Calculated properties

Crystal  Case  Functional  Remark  1σ scatter of initial-state O 1s core-level binding-energy shifts over 32 sites, each averaged over the O (excluding hydroxyl O) within 4 Å of the defect, with respect to the same atoms in the defect-free structure [eV]
a-In–Ga–Zn–O with cation ratio In:Ga:Zn = 1:4:1  interstitial H (charge +1)  r2SCAN  not checked against measurements; a learned potential made the glass; with the core hole its sign may differ; some sites include a lasting rearrangement of the glass  0.06